Task: estimate the PBEsol result for CrRh₅ [Cmmm].
Answer: vL (polycrystal) 6.572 km/s, polycrystalline transverse sound velocity 3.822 km/s and ΘD (elastic) 534.4 K